Ba₄TiIr₂O₁₂ in R3̄m, no. 166 by r2SCAN => ΔEf -2.24 eV per atom
V₃Tc₄Mn in Im3̄m, no. 229 by r2SCAN+rVV10 => largest local moment 3.07 Bohr magnetons, saturation magnetisation μ_0M_s 0.26 T, abs((N_↑ − N_↓)/(N_↑ + N_↓)) at EF 56 %, energy of the lowest non-ferromagnetic order relative to the ferromagnetic state 89 meV per magnetic atom
Ba₃RuO₅ in Pnma, no. 62 by r2SCAN => magnetic moment per atom 0.00 μB per atom
Fe6O8(OH)2·H2O in C2 by r2SCAN+U+rVV10 => largest local moment 3.93 Bohr magnetons, saturation magnetisation μ_0M_s 0.00 T, energy of the lowest non-ferromagnetic order relative to the ferromagnetic state -223 meV per magnetic atom
Cr₃IrS₆ in R3̄, no. 148 by HSE06 => calculated energy gap 1.45 eV
V₈WGe in R3̄m, no. 166 by r2SCAN => largest local moment 1.25 Bohr magnetons, saturation magnetisation μ_0M_s 0.00 T, abs((N_↑ − N_↓)/(N_↑ + N_↓)) at EF 0.00 %
BaCu₅As₃ in Cmcm, no. 63 by r2SCAN => ΔEf -0.36 eV per atom
Hf₂TaC in P3̄m1, no. 164 by r2SCAN => crystallographic density Dx 13.60 g/cm3, energy above the convex hull of competing phases 200 meV atom⁻¹, cohesive energy (E_coh) 7.46 eV per atom, DOS at the Fermi level 0.88 per eV per atom
SnSb3Te in R-3m by r2SCAN+rVV10 => average volume per atom 31.6 Å3/atom
TaRe₃Co₈B₄ in Pm, no. 6 by r2SCAN => crystallographic density Dx 12.93 g/cm3, energy above the convex hull of competing phases 95 meV atom⁻¹, cohesive energy (E_coh) 5.99 eV per atom, DOS at the Fermi level 0.68 per eV per atom
Ca₂C in P4₂/mnm, no. 136 by r2SCAN+rVV10 => crystallographic density Dx 2.15 g/cm3, energy above the convex hull of competing phases 385 meV atom⁻¹, cohesive energy (E_coh) 3.83 eV per atom, DOS at the Fermi level 0.17 per eV per atom
HoMnPS in P-1 by r2SCAN+rVV10 => ΔEf -1.50 eV per atom
palladium aluminate (PdAl₂O₄) in P2/m, no. 10 by r2SCAN => crystallographic density Dx 5.20 g/cm3, energy above the convex hull of competing phases 43 meV atom⁻¹, cohesive energy (E_coh) 5.72 eV per atom, DOS at the Fermi level 0.06 per eV per atom
WIr₃Si₄ in P2₁/m, no. 11 by r2SCAN => crystallographic density Dx 12.80 g/cm3, energy above the convex hull of competing phases 39 meV atom⁻¹, cohesive energy (E_coh) 6.58 eV per atom, DOS at the Fermi level 0.36 per eV per atom
WOI2 in Pm by r2SCAN+rVV10 => average volume per atom 32.5 Å3/atom
CuCo2Se3 in R3m by r2SCAN+rVV10 => crystallographic density Dx 6.87 g/cm3, energy above the convex hull of competing phases 130 meV atom⁻¹, cohesive energy (E_coh) 3.90 eV per atom